Q: What does r2SCAN+rVV10 give for a single Mo adatom on Mo(110) with a 3:1 Mo:Au mixed surface layer (remark: the added element's arrangement is assumed)?
A: The shortest adatom–Mo bond length at the saddle point of the hop with the lowest activation energy is 2.22 Å, the perpendicular height at the transition state for the most favourable hop, referenced to the clean surface's highest atom is 1.26 Å, the Bader charge at the saddle point for the most favorable hop is 0.20 e and the absolute value of the Hirshfeld-projected spin moment on the adatom, easiest-hop TS is 0.00 μB.